DFT results

r2SCAN molecular dynamics run on rearranged form of bare β-Si3N4(0001), one impact of a neutral 50 eV Ar atom, incident along the normal, aimed at a point 0.1 Å from the middle of the widest gap between the top atoms, on a line that passes 0.24 Å from N 1.7 Å below the top and 1.54 Å from Si 1.9 Å below the top, slab at 0 K, depths below the host's highest atom, negative above it (remark: one trajectory, not a mean) finished: substrate kinetic energy E_k at 38.7 fs = 19.30 eV, substrate kinetic energy E_k at 83.9 fs = 6.27 eV, substrate kinetic energy E_k at 150.9 fs = 6.78 eV, substrate kinetic energy E_k at 201.3 fs = 4.88 eV, substrate kinetic energy E_k at 229.1 fs = 4.39 eV, substrate kinetic energy E_k at 271.2 fs = 3.06 eV
r2SCAN molecular dynamics run on fluorinated monoclinic HfO2(-111), with 18.3 F per nm², one impact of a neutral 25 eV Br atom, incident along the normal, on a line that passes 1.14 Å from F 1.0 Å above the top and 1.30 Å from Hf 0.5 Å below the top, slab at 0 K, depths below the host's highest atom, negative above it (remark: one trajectory, not a mean) finished: substrate kinetic energy E_k at 323.3 fs = 7.86 eV, substrate kinetic energy E_k at 365.3 fs = 8.29 eV
r2SCAN molecular dynamics run on Si(100)-(2×1), with one Br on each dimer atom, one impact of a neutral 5 eV F atom, incident along the normal, on a line that passes 0.93 Å from Br 2.1 Å above the top and 0.70 Å from Si at the top, slab at 0 K, depths below the host's highest atom, negative above it (remark: one trajectory, not a mean) finished: substrate kinetic energy E_k at 1.2 fs = 0.00 eV, substrate kinetic energy E_k at 9.6 fs = 0.00 eV, substrate kinetic energy E_k at 18 fs = 0.01 eV, substrate kinetic energy E_k at 26.4 fs = 0.03 eV, substrate kinetic energy E_k at 30.9 fs = 0.30 eV, substrate kinetic energy E_k at 38.3 fs = 1.50 eV
r2SCAN molecular dynamics run on amorphous SiO2 with 4.1 Si-CH3 per nm², one impact of a neutral 25 eV Kr atom, incident along the normal, aimed at a point 0.1 Å from the highest Si atom, on a line that passes 1.28 Å from H 1.7 Å above the top and 1.40 Å from C 0.8 Å above the top, slab at 0 K, depths below the host's highest atom, negative above it (remark: the total energy wasn't well conserved; one trajectory, not a mean; a learned potential made the glass) finished: substrate kinetic energy E_k at 50.8 fs = 6.10 eV, substrate kinetic energy E_k at 82.3 fs = 12.39 eV, substrate kinetic energy E_k at 163.6 fs = 9.93 eV, substrate kinetic energy E_k at 199.9 fs = 9.47 eV, substrate kinetic energy E_k at 234.9 fs = 9.03 eV, substrate kinetic energy E_k at 302.2 fs = 9.25 eV